Compound, Space group, Functional, Remark, Result
AgCdCl3, "P-31m, No. 162", PBEsol, -, G_VRH 5.71 GPa; E_VRH 15.85 GPa; c11 53.76 GPa; c12 30.90 GPa; c13 12.55 GPa
Pt6Co2FeHf3, "C2/m, No. 12", PBEsol, doubtful: it relaxed to a cell whose proportions differ from the given one's by over 8%, net magnetic moment μ 0.3 Bohr magnetons per atom